HSE gives rhombohedral BaMgCu₂ [#166] a density of states within about 0.2 eV of the Fermi level of 0.474 states/eV per atom, a mean Fermi velocity of 6.551 10⁵ m/s, a shear modulus (Hill average) of 14.40 GPa, a Young's modulus (Hill average) of 37.88 GPa, an elastic constant C11 of 65.54 GPa and an elastic constant C12 of 34.83 GPa.
HSE gives SrNiCu2 [R-3m] a density of states within about 0.2 eV of the Fermi level of 0.345 states/eV per atom and a mean Fermi velocity of 6.731 10⁵ m/s.
HSE06+D3(BJ) gives rhombohedral Hf₅C [#166] a density of states within about 0.2 eV of the Fermi level of 0.696 states/eV per atom.
GGA-PBEsol gives Fe2CoPt3 [P2/m] a density of states within about 0.2 eV of the Fermi level of 0.860 states/eV per atom, a spin polarisation near the Fermi level of -53.88 % and a largest spin moment on one atom of 2.887 μB.
SCAN gives orthorhombic Y₂PtP [#38] a density of states within about 0.2 eV of the Fermi level of 0.372 states/eV per atom and a mean Fermi velocity of 4.757 10⁵ m/s.
r2SCAN+rVV10 predicts that orthorhombic Sn₃CuO₄ [#38] has a density of states within about 0.2 eV of the Fermi level of 0.234 states/eV per atom.
PBEsol+D3 predicts that tetragonal AgCu₂SbTe₄ [#121] has a density of states within about 0.2 eV of the Fermi level of 0.283 states/eV per atom.
WC predicts that tetragonal HfVAl [#129] (on the lattice of HfVGa) has a density of states within about 0.2 eV of the Fermi level of 0.902 states/eV per atom.
mTASK predicts that SnTe [P42/mmc] (on the lattice of PtTe) (remark: doubtful) has a density of states within about 0.2 eV of the Fermi level of 0.399 states/eV per atom.
WC predicts that orthorhombic VWIrPt [#47] has a density of states within about 0.2 eV of the Fermi level of 0.542 states/eV per atom and a mean Fermi velocity of 5.603 10⁵ m/s.
r²SCAN predicts that trigonal Sn₃Sb₂ [#164] has a density of states within about 0.2 eV of the Fermi level of 0.465 states/eV per atom, a Drude plasma energy (mean over directions) of 6.638 eV, a Drude plasma energy (in the basal plane) of 7.180 eV, a Drude plasma energy (along c) of 5.391 eV, a resistivity times mean free path, ρλ (mean over directions) of 11.94 10⁻¹⁶ Ω m² and a resistivity times mean free path, ρλ (in the basal plane) of 10.49 10⁻¹⁶ Ω m².
GGA-PBEsol gives orthorhombic WPt₂Cu [#47] a density of states within about 0.2 eV of the Fermi level of 0.658 states/eV per atom, a mean Fermi velocity of 4.698 10⁵ m/s, a shear modulus (Hill average) of 118.0 GPa, a Young's modulus (Hill average) of 310.2 GPa, a Poisson's ratio (Hill average) of 0.314 and a longitudinal speed of sound in a polycrystal of 4.839 km/s.
GGA-PBEsol gives tetragonal Hf₃Si₂ [#127] (-3% biaxial strain in the (110) plane) a density of states within about 0.2 eV of the Fermi level of 0.642 states/eV per atom, an energy relative to the unstrained cell of 29.50 meV/atom and a mean in-plane stress, positive in tension of -9.559 GPa.
mBEEF predicts that TiVTaC3 [Imm2] has a density of states within about 0.2 eV of the Fermi level of 0.367 states/eV per atom.
GGA-PBEsol predicts that NbPt2Al3 [P4/mmm] has a density of states within about 0.2 eV of the Fermi level of 0.430 states/eV per atom, a shear modulus (Hill average) of 56.43 GPa, a Young's modulus (Hill average) of 153.4 GPa, an elastic constant C11 of 236.8 GPa, an elastic constant C12 of 152.8 GPa and an elastic constant C13 of 156.7 GPa.
GGA-PBEsol gives orthorhombic V₂Pt [#69] (on the lattice of V2Ni) a density of states within about 0.2 eV of the Fermi level of 0.873 states/eV per atom and a mean Fermi velocity of 3.687 10⁵ m/s.
r2SCAN+rVV10 predicts that trigonal Ru₃Ir₂Ag [#156] has a density of states within about 0.2 eV of the Fermi level of 0.925 states/eV per atom.
WC predicts that tetragonal LaRuRhAs₂ [#119] (on the lattice of CaRuRhAs2) has a density of states within about 0.2 eV of the Fermi level of 0.570 states/eV per atom.
BEEF-vdW gives rhombohedral Mg₄Rh₃Ni [#166] a density of states within about 0.2 eV of the Fermi level of 0.527 states/eV per atom.
r²SCAN gives hexagonal ScTe [#194] (-0.8% biaxial strain in the (0001) plane) a density of states within about 0.2 eV of the Fermi level of 0.595 states/eV per atom, an energy relative to the unstrained cell of 0.866 meV/atom and a mean in-plane stress, positive in tension of -0.700 GPa.
GGA-PBEsol gives tetragonal LaHgSbO [#129] a density of states within about 0.2 eV of the Fermi level of 0.066 states/eV per atom, an elastic constant C11 of 118.3 GPa, an elastic constant C12 of 52.91 GPa, an elastic constant C13 of 43.02 GPa, an elastic constant C33 of 65.84 GPa and an elastic constant C44 of -4.25 GPa.
rev-vdW-DF2 gives trigonal InAl₃N₂As₂ [#156] (at 10 GPa) a density of states within about 0.2 eV of the Fermi level of 0.087 states/eV per atom.
GGA-PBEsol gives monoclinic BaRu₂S₄O₂ [#5] (on the lattice of CaRu2S4O2) a density of states within about 0.2 eV of the Fermi level of 0.294 states/eV per atom.
HSE predicts that hexagonal ZrO [#189] (+1.6% uniaxial strain along [1-100]) has a density of states within about 0.2 eV of the Fermi level of 0.021 states/eV per atom, an energy relative to the unstrained cell of 3.221 meV/atom and a uniaxial stress, positive in tension of 5.045 GPa.
optB86b-vdW predicts that tetragonal ZrTiZn [#123] has a density of states within about 0.2 eV of the Fermi level of 1.110 states/eV per atom.
r²SCAN predicts that hexagonal TaRuC [#189] (on the lattice of ZrRuC) has a density of states within about 0.2 eV of the Fermi level of 0.553 states/eV per atom.
r²SCAN predicts that rhombohedral BaPdLiGa [#160] (on the lattice of BaPdCuGa) has a density of states within about 0.2 eV of the Fermi level of 0.725 states/eV per atom and a mean Fermi velocity of 3.533 10⁵ m/s.
HSE12s gives cubic TaCo₂In [#225] (on the lattice of TaRu2In) a density of states within about 0.2 eV of the Fermi level of 0.371 states/eV per atom, a spin polarisation near the Fermi level of -26.54 % and a largest spin moment on one atom of 1.901 μB.
optPBE-vdW gives orthorhombic ScZr₄Cd [#65] (remark: doubtful: the average over energy may be far from the value at the Fermi level itself, and can even change the other way) a density of states within about 0.2 eV of the Fermi level of 1.320 states/eV per atom.
HSE predicts that tetragonal YAg₂Zn₂ [#139] (-2.4% biaxial strain in the (110) plane) has a density of states within about 0.2 eV of the Fermi level of 0.440 states/eV per atom, an energy relative to the unstrained cell of 11.34 meV/atom and a mean in-plane stress, positive in tension of -3.908 GPa.
GGA-PBEsol predicts that orthorhombic GaAl₃N₂As₂ [#35] has a density of states within about 0.2 eV of the Fermi level of 0.173 states/eV per atom.
r²SCAN gives tetragonal Cu₃Sb [#139] (on the lattice of Ni3Sb) a density of states within about 0.2 eV of the Fermi level of 0.338 states/eV per atom, a mean Fermi velocity of 8.555 10⁵ m/s, a Drude plasma energy (mean over directions) of 8.044 eV, a Drude plasma energy (in the basal plane) of 8.044 eV, a Drude plasma energy (along c) of 8.044 eV and a resistivity times mean free path, ρλ (mean over directions) of 7.505 10⁻¹⁶ Ω m².